First-principles data

TiSi2 (Fddd), interstitial Nb | PBEsol on r2SCAN geometries (remark: not checked against measurements; a lower, disordered structure isn't counted; it pushes an atom of Ti off its site) | dissolution energy of Nb, referenced to bulk Nb 2.86 eV
amorphous InGaZnO4 of low density (5.24 g/cm³), O atom (bonded to 1 In and 3 Zn; 3.98 Å from the defect) at an O vacancy holding two H (charge +2; as one H on metal and a hydroxyl; the missing O was bonded to 2 Ga and 1 Zn; nearest metals Ga at 1.7 Å, Ga at 1.9 Å, In at 4.0 Å, Ga at 4.0 Å and Zn at 4.2 Å) | HSE06 on r2SCAN geometries (remark: such values missed their lab check; a learned potential made the glass) | ¹⁷O quadrupolar coupling constant C_Q -1.91 MHz
isolated neutral Br–Xe atom pair, lowest-lying state found, classical elastic scattering, repulsive part of the interaction, vs. relative kinetic energy | scalar-relativistic PBE0 (remark: not checked against measurements) | momentum-transfer cross section at 100 eV 5.59 Å² | momentum-transfer cross section at 300 eV 3.39 Å² | momentum-transfer cross section at 1000 eV 1.83 Å² | momentum-transfer cross section at 3000 eV 0.952 Å²
ferroelectric orthorhombic ZrO2, Sr_Zr | r2SCAN | number of unpaired electrons in the 0 charge state 0.0 | number of unpaired electrons in the -1 charge state 1 | number of unpaired electrons in the -2 charge state 0.0
amorphous In-Ga-Zn oxide (In:Ga:Zn = 10:1:1), 19 O atoms (those within 4 Å of the defect) at an O vacancy holding one H (charge -1; as H on metal; the missing O was bonded to 4 In; nearest metals In at 1.7 Å, In at 1.9 Å, In at 2.2 Å, In at 3.1 Å and In at 3.7 Å) | r2SCAN (remark: not checked against measurements; a learned potential made the glass; it may ionize in a larger cell; metals trap two of the electrons, and in HSE06 such forms are almost never as stable as charge +1; without the cell's charged background, about 0.2 eV higher per unit of positive charge) | average initial-state O 1s core-level binding energy shift relative to the same atoms in the defect-free structure -0.05 eV
alpha-quartz SiO2, Ir_Si, net charge +1 e | r2SCAN (remark: such values missed their lab check) | initial-state O 1s core-level binding-energy shift relative to the perfect crystal (single atom 1.8 Å from the defect center, lower value of the 2 inequivalent sites at that distance) 2.66 eV | initial-state O 1s core-level shift (CLS, binding-energy scale) from pristine bulk for one atom in the shell 1.8 Å from the defect center, higher in value of the shell's 2 site classes 3.16 eV | initial-state O 1s core-level binding-energy shift relative to the perfect crystal (single atom 1.9 Å from the defect center, lower value of the 2 inequivalent sites at that distance) 1.84 eV | initial-state O 1s core-level shift (CLS, binding-energy scale) from pristine bulk for one atom in the shell 1.9 Å from the defect center, higher in value of the shell's 2 site classes 2.53 eV | ΔEB(O 1s) w.r.t. perfect bulk (initial-state approx., 1 atom, 3.1 Å from defect center) 1.21 eV | ΔEB(O 1s) w.r.t. perfect bulk (initial-state approx., 1 atom, 3.3 Å from defect center) 1.16 eV
reaction AlF* → Al* + F* on Al-terminated γ-TiAl(110) | optB88-vdW//rev-vdW-DF2 (remark: the same calculation in rev-vdW-DF2 missed its lab check; the saddle has no imaginary mode on a rigid slab) | transition-state energy relative to the adsorbed reactant 0.86 eV | apparent activation energy relative to the gas-phase reactant -1.17 eV
Ru(CH3)F4/Ru(0001) | rev-vdW-DF2 (remark: some starts fell apart, so it may be short-lived) | Bader net charge Q_ads -1.30 e | adsorption-induced work function shift Δφ for a surface area of 1.02 nm² per adsorbate 0.77 eV | largest harmonic frequency of the adsorbed species 3021 cm-1
TiO2 in the rutile structure, (110) film clamped to the lattice of IrO2, space group Cmm2 | PBEsol (remark: not checked against measurements) | E(strained) − E(stress-free) 128.3 meV per formula unit | avg. in-plane stress (tensile +, compressive −) 5.3 GPa | strain applied to the film plane via the basal-plane lattice parameter (tension positive) -2.63 % | strain applied to the film plane via the c lattice parameter (tension positive) 7.32 %
cubic BN (F-43m), (V_N–V_B) defect complex, charge -2, atom: N with 3 B at 1.46 to 1.47 Å, 1.7 Å from the defect | r2SCAN ΔSCF (remark: such values missed their lab check) | ΔEB(N 1s) relative to the perfect crystal -3.65 eV | N 1s BE shift due to initial-state effects, relative to the perfect lattice -3.82 eV | final-state contribution to the N 1s core-level shift relative to the perfect crystal 0.17 eV
clean c-TaN(100) with a distorted structure, surface Ta atom (bonded to 5 N, and to C of the adsorbate; 0.7 Å below the adsorbate-free surface's top heavy atom) beside intact adsorbed SiMe3(NHSiMe3), surface coverage 0.65 nm⁻² | PBEsol ΔSCF on r2SCAN+rVV10 geometries (remark: its lab check passed, but had no case like this; the thin slab distorts; the surface is metastable, as it has a lower form; the slab is probably too thin, so it may be 0.4 eV off; its calibration, in a metal, may not carry over; at best metastable, as a reacted form is lower) | Ta 4f7/2 core-level binding energy (CLBE, Fermi-level reference, aligned to one measured peak) 23.77 eV
gaseous WF3(NH2), name: amidotrifluorotungsten | binary-encounter-Bethe (BEB) theory on Hartree-Fock orbitals with an ωB97M-V threshold (remark: not checked against measurements; Hartree-Fock's electronic state may differ from DFT's) | electron-impact total ionization cross section (TICS) at 70 eV 8.78 Å² | electron-impact total ionization cross section (TICS) at 100 eV 9.17 Å² | electron-impact total ionization cross section (TICS) at 200 eV 8.11 Å² | electron-impact total ionization cross section (TICS) at 500 eV 5.22 Å² | electron-impact total ionization cross section (TICS) at 1000 eV 3.29 Å²
elementary step cyclo[CH2CH2CHCHCH]* → CpH* + H* over Ni(111) | optB88-vdW//rev-vdW-DF2 (remark: the same calculation in rev-vdW-DF2 missed its lab check) | transition-state energy relative to the adsorbed reactant 0.42 eV
gas-phase reaction Al(iPr-amd)I2 → Al(CH3)I2 + CH3CH(CH3)NC(CH3)NCHCH3, iPr-amd: N,N'-diisopropylacetamidinate | RPBE//PBE0-D3(BJ) (remark: the same calculation in ωB97M-V missed its lab check on main-group barriers; a bond opens before this saddle, over an unknown barrier) | single-step activation enthalpy at 298 K 257.6 kJ/mol
non-crystalline HfO2 with 6.7 surface OH groups per square nanometer, reaction O-H* + Hf(NMe2)4 → O-Hf(NMe2)3* + HNMe2 (Hf(NMe2)4 = tetrakis(dimethylamido)hafnium) at a full inhibitor layer of bis(dimethylamino)dimethylsilane (bound by SiMe2(NMe2)2 + H* → SiC4H12N* + C2H7N; 1.7 per nm²), 1.19 nm² of surface per supercell | ωB97M-V//r2SCAN+rVV10 (remark: not checked against measurements; includes a rearrangement of the surface; one patch of a glass that a learned potential made; the top may be a constrained point on the way into the layer) | ETS relative to the separated reactants -0.18 eV | inhibitor-induced shift in transition-state energy (inhibited minus uninhibited surface, each at its best site) 1.94 eV
tetragonal ordered Ge0.25Si0.75 (P-4m2), Au_Ge, chemically ordered alloy, growth conditions giving the lowest formation energy, Δμ(Au) = -0.02 eV, Δμ(Ge) = 0 eV with respect to elemental Au and Ge | r2SCAN with HSE06 band edges (remark: not checked against measurements) | charge-state +1 formation energy (EF at the VB maximum) 1.29 eV | charge-state 0 formation energy (EF at the VB maximum) 1.61 eV | charge-state -1 formation energy (EF at the VB maximum) 2.23 eV | defect formation energy E^f for a mid-gap Fermi level 1.61 eV
amorphous In-Ga-Zn-O (In:Ga:Zn = 2:1:2), mean spectrum of 8 random O atoms, quenched, defect-free, sample ID 2, 1 eV broadening applied, energy calibrant: measured ZnO peak | r2SCAN with a full core hole (remark: such values missed their lab check; a learned potential made the glass) | photon energy at which the O K-edge absorption cross section first reaches 0.25 Mb 531.70 eV | O K-edge XAS centroid (528–548 eV) 538.43 eV | X-ray absorption peak energy Ep (O K edge, 1st of 2 peaks) 533.9 eV | O K-edge absorption peak energy (2nd of 2 peaks) 537.1 eV
hydrolysis of the Si–N bond in the silicon nitride cluster model Si(NHSiH3)2F-NHSiH3 by water in aqueous solution, microsolvated by 3 additional waters, in pure water, associative channel | ωB97M-V/SMD//B3LYP-D4 (remark: this method missed its lab check) | Eel(reactant complex) − Eel(separated reactants) -26.5 kJ/mol | electronic energy change from the separated reactants to the first transition state (forming the Si-O bond) -3.1 kJ/mol | ΔEel (separated reactants → INT1 adduct) -24.9 kJ/mol | TS2 electronic energy (3 × H transfer, vs. free reactants) 14.1 kJ/mol | INT2 (adduct) electronic energy relative to infinitely separated reactants -55.4 kJ/mol | electronic energy of the third saddle point (Si-N breaking) relative to the separated-reactant limit -40.6 kJ/mol
amorphous ternary oxide containing indium and gallium in a mole ratio of 1 to 2, O atom (neighbours Ga at 1.89 Å (which has 3 O), In at 2.12 Å (5 O), In at 2.31 Å (5 O), In at 2.38 Å (6 O); 3.38 Å from the defect) at an O vacancy (charge +1; the missing O was bonded to 3 Ga; nearest metals Ga at 1.8 Å, Ga at 2.0 Å, Ga at 2.2 Å, In at 3.3 Å and Ga at 3.4 Å) | HSE06 on r2SCAN geometries (remark: not checked against measurements; a learned potential made the glass; this form is never the stable one in HSE06) | one-third of the trace of the ¹⁷O hyperfine tensor -53.0 MHz | ¹⁷O hyperfine principal value (smallest in magnitude) -37.9 MHz | ¹⁷O hyperfine principal value (intermediate in magnitude) -38.2 MHz | principal ¹⁷O HFCC (largest in magnitude) -82.8 MHz
ferroelectric LiTaO3 (R3c), interstitial W | HSE06 | r_min(W–O), charge state q = +1 2.10 Å | r_min(W–O), charge state q = 0 2.14 Å
half-Heusler MgPdSb (F-43m) | r2SCAN (remark: not checked against measurements) | squared Drude plasma energy 39.5 eV²
H2O* + O* → 2 OH* on the Ir(111) surface | r2SCAN+rVV10//rev-vdW-DF2 (remark: the same calculation in rev-vdW-DF2 missed its lab check; the top lies below the separated reactants or products) | activation barrier with respect to the separately adsorbed reactants 0.30 eV
second transition state in the aqueous cleavage of the Si-Si bond of Si(OH)3-SiH3 (a cluster model of silicon) by HF2⁻, no further explicit waters, etchant at 1 mol/L, associative path; at this point: Si-Si breaks and 2 H transfers | ωB97M-V/SMD//B3LYP-D4 | Si-Si WBO (bond to leaving group) 0.17 | charge of the central Si in Knizia's intrinsic atomic orbital scheme 1.95 e | charge of the departing Si atom in the intrinsic atomic orbital basis -0.29 e
CH2CH(a) → CH2C(a) + H(a) on TiN(100)-N/Ti | rev-vdW-DF2 (remark: this method missed its lab check) | transition-state energy relative to the adsorbed reactant 1.17 eV